First-principles data

r2SCAN meta-GGA gives the (120) facet of AgCu₄I₅ (space group #82) an ionization energy of 5.04 eV.

r2SCAN meta-GGA predicts that the (0001) surface of LiHf2N3 (space group P-3m1) has an ionization energy of 3.42 eV.

r2SCAN+rVV10 gives the (110) surface of tetragonal GeS2 (space group I-42d) an ionization energy of 6.19 eV.

r2SCAN meta-GGA predicts that the (010) facet of Cu₃OCl₂ (space group #44) has an ionization energy of 5.81 eV.